First-principles data

- θ-Al$_2$Cu, gallium atom occupying a copper lattice site: DFT-PBEsol (remark: not checked against measurements) change in formation energy at a hydrostatic volume change of -1.5% 71 meV, change in formation energy at a hydrostatic volume change of +1.5% -69 meV, change in formation energy at -2% biaxial strain in the (001) plane 131 meV, change in formation energy at +2% biaxial strain in the (001) plane -80 meV, change in formation energy at -1% strain under uniaxial stress along [100] 18 meV, change in formation energy at +1% strain under uniaxial stress along [100] -10 meV
- In-Zn-O in the amorphous phase (In:Zn at. ratio 1:3), Zn atom (bonded to 4 O; 3.02 Å from the defect) at interstitial H (charge +1; as a hydroxyl; nearest metals Zn at 2.4 Å, Zn at 2.4 Å, Zn at 2.5 Å, Zn at 2.9 Å and Zn at 2.9 Å): LAK on r2SCAN geometries (remark: such values missed their lab check; a learned potential made the glass) quadrupole coupling C_Q of ⁶⁷Zn 20.6 MHz
- the aqueous cleavage of the Si-C bond of Si(OH)3-C≡CH (a cluster model of a low-k film, as made or after a plasma) by water, 3 further explicit waters, in pure water, associative path: LC-ωPBE-D3(BJ)/SMD//B3LYP-D4 (remark: this method missed its lab check) Gibbs energy of the reactant complex relative to the separated reactants (25 °C) 11.5 kJ/mol, Gibbs energy of the first transition state relative to the separated reactants (Si-O forms and 2 H transfers, 25 °C) 79.2 kJ/mol, Gibbs energy of the intermediate relative to the separated reactants (adduct, 25 °C) 75.6 kJ/mol, Gibbs energy of the second transition state relative to the separated reactants (Si-C breaks and 2 H transfers, 25 °C) 110.2 kJ/mol, Gibbs energy of the product complex relative to the separated reactants (25 °C) -47.7 kJ/mol
- cubic Pt (No. 225), fluorine interstitial migration: RPBE + harmonic transition-state theory on rescaled r2SCAN geometries and vibrations (remark: not checked against measurements; run without spin, though r2SCAN would give the crystal moments; most of the impurity would be trapped at vacancies, so a measured diffusivity would be lower) log10 of the diffusivity in m²/s (100 °C) -14.7, log10 of the diffusivity in m²/s (400 °C) -10.9, log10 of the diffusivity in m²/s (800 °C) -9.2, activation energy of diffusion (Arrhenius slope at 400 °C) 0.63 eV, log10 of the diffusion prefactor D0 in m²/s (400 °C) -6.3